Simulation summary

Q: What does DFT (PBEsol) give for hafnium(IV) oxide (HfO2) (#29) ([010] axis strained uniaxially by +0.8%)?
A: The softest optical mode frequency at q = 0 (negative if unstable) is 122.3 cm⁻¹, the ⟨ε∞⟩ is 5.076 and the polarization-averaged long-wavelength refractive index is 2.253.
When unstrained HfO2 (phase not stated) is measured, the electronic permittivity is 4 (from refractive index squared) and the refractive index is 1.95 (infrared).

Q: What does WC give for ordered Al0.5Ga0.5BP2 (#111)?
A: The softest optical mode frequency at q = 0 (negative if unstable) is 145.8 cm⁻¹.

Q: What does DFT (PBEsol) give for ordered BaZr0.5Ti0.5O3 (#225) (+1.5% isotropic strain within the (001) plane) (remark: doubtful)?
A: The softest optical mode frequency at q = 0 (negative if unstable) is -44.52 cm⁻¹.

Task: estimate the r2SCAN meta-GGA result for ordered YSc0.5In0.5N2 (#166).
Answer: softest optical mode frequency at q = 0 (negative if unstable) 95.04 cm⁻¹